formula & space group & theory & theoretical energy band gap [eV] \\
\hline
PbN₃Cl & P2₁/m & HSE06 & 3.87 \\
SrCr$_7$O$_{12}$ & #204 & HSEsol & 0.00 \\